Calculated properties

1. BaSb2O6 (C2/c): PBEsol (remark: doubtful: it relaxed to a cell whose proportions differ from the given one's by over 8%) heat of formation -1.98 eV per atom
2. KHBr2 (I4/mcm, No. 140): MACE-MPA-0 (machine-learned potential) heat of formation -1.17 eV per atom
3. Ge2SnS2Te (I4/mmm): LDA (remark: doubtful: it includes the strain energy of another functional's geometry) heat of formation -0.26 eV per atom
4. MnNi2 (P21/m, No. 11): r2SCAN (remark: doubtful: the cell isn't fully relaxed) heat of formation -0.11 eV per atom
5. strontium orthosilicate (I4/mmm, No. 139): BEEF-vdW heat of formation -2.86 eV per atom [experimental value: Sr2SiO4 (phase not stated): formation enthalpy -2302.9 kJ/mol, or -3.4097 eV/atom (298 K)]
6. Nb2PtPd3 (Pmm2, No. 25): OFR2 (remark: doubtful: it includes the strain energy of another functional's geometry) heat of formation -0.53 eV per atom
7. IrBiTe (Pmn21, No. 31): HSE06 (remark: doubtful: it includes the strain energy of another functional's geometry) heat of formation -0.41 eV per atom
8. Hg2MgSeTe2 (P3m1, No. 156): TM heat of formation -0.40 eV per atom